First-principles data

| Formula | Space group | System | Functional | Remark | Result |
|---|---|---|---|---|---|
| cubic Pt7Cu | Fm-3m | (001) biaxial strain, ε∥ = +3%, ε⊥ = 0 | PET-OMat-S (machine-learned potential) | - | total energy per atom referenced to zero strain 37.08 meV per atom; average in-plane stress (tensile positive) 12.14 GPa |
| UCoP2 | P4/nmm | +3% uniaxial strain along [001], other dimensions held | HSE06 | doubtful | total energy per atom referenced to zero strain 10.36 meV per atom; σ (uniaxial, tension positive) 6.730 GPa |